crystal  functional  remark  magnetization M [μ_B/atom]
xenotime-type DyAsO₄  r2SCAN meta-GGA  4f moments left out  0.00